DFT results

formula	space group	case	method	remark	result
LiYAuP₂	Pmmm	-	PET-OMAD-S (machine-learned potential)	-	cell volume per atom 16.6 Å³/atom
InGaAsSb	Pmm2	-	DFT (PBE)	-	enthalpy of formation -0.19 eV per atom
NaLiGa₂Se₄	C222₁	under uniaxial strain of +1.5% in the [010] direction	DFT (PBEsol)	-	effective mass of electrons 0.25 m_e
ordered Sn₀.₁Si₀.₉	I4̄m2	under uniaxial strain of -0.5% in the [001] direction	GFN1-xTB (tight binding)	-	cell volume per atom 22.8 Å³/atom
Ag5As	R32	-	r2SCAN meta-GGA	-	DOS at E_F 0.203 states/eV per atom
magnesium aluminate (MgAl₂O₄)	R3m	ε_biax = -1% in the (0001) plane	HSE06@PBE	-	calculated band gap E_g 6.29 eV
Al2PAs	Pmn21	+1.6% biaxial strain in the (001) plane	PET-OMAD-S (machine-learned potential)	-	cell volume per atom 22.1 Å³/atom
Cu₂GaInO₄	P3̄m1	-	DFT (PBEsol)	-	elastic stiffness coefficient c33 414.4 GPa; elastic stiffness coefficient c44 22.54 GPa; polycrystalline Poisson's ratio ν (Hill average) 0.364; longitudinal sound velocity v_l (polycrystalline) 5.672 km/s; transverse acoustic velocity v_T in polycrystalline form 2.621 km/s; θ_D from elastic constants 380.8 K
Al₃As₂Sb	I4̄m2	keeping the Ga₃As₂Sb lattice	DFT (PBEsol)	-	K_0 69 GPa
SnGe2Te3	P3m1	-	SevenNet-l3i5 (machine-learned potential)	without LO-TO splitting	top zone-centre optical mode 171 cm-1
Ta3VSe8	-	sheet	DFT (PBE)	doubtful	highest spin moment of any atom 0.509 μB
PtSSe	P3m1	P3m1 site ordering, fraction of unlike pairs = 38%	MACE-MPA-0+D3(BJ) (machine-learned potential)	-	enthalpy of formation -0.40 eV per atom
PbSiPAs	R3m	4 GPa	rev-vdW-DF2	-	cell volume per atom 22.0 Å³/atom
CuCr₄VS₈	F4̄3m	-	BLYP	not the ground state	magnetic moment 0.71 μ_B/atom
ZnCr2Se4	Fd-3m	-	PET-OMat-S (machine-learned potential)	-	cell volume per atom 21.2 Å³/atom
K2NiF4-type Sr₂ZrO₄	-	-	optB88-vdW	-	cell volume per atom 15.8 Å³/atom
BaHgF₄	R3̄m	-	HSE06@PBE	-	calculated E_g^dir 4.463 eV
berthierite (FeSb₂S₄)	Pnma	ε_biax = -1.2% in the (001) plane	DFT (PBEsol)	-	E(ε) − E(0) 2.454 meV per atom; mean biaxial stress (tension positive) -1.690 GPa
LaIrPb₃	I4mm	-	DFT (PBEsol)	without LO-TO splitting	top zone-centre optical mode 171 cm-1
AgAuV₂O₄	Ama2	-	PBE+U	-	enthalpy of formation -1.74 eV per atom
InGa2Sb3	C2221	-	r2SCAN meta-GGA	-	calculated E_g^dir 0.245 eV
ruthenium tetraboride (RuB₄)	Pnnm	6 GPa	MACE-MPA-0 (machine-learned potential)	-	cell volume per atom 7.9 Å³/atom
1T-niobium diselenide	-	ε_biax = -1.5% in the (0001) plane	GFN1-xTB (tight binding)	-	electronic DOS in a window of about ±0.2 eV centered on the Fermi energy 1.170 states/eV per atom; ⟨v_F⟩ 2.237 10⁵ m/s; E(ε) − E(0) 1.888 meV per atom; mean biaxial stress (tension positive) -1.411 GPa
Mo4SSe4Te3	P3m1	+3% biaxial strain in the (0001) plane	r2SCAN+rVV10	-	E(ε) − E(0) 22.89 meV per atom; mean biaxial stress (tension positive) 5.339 GPa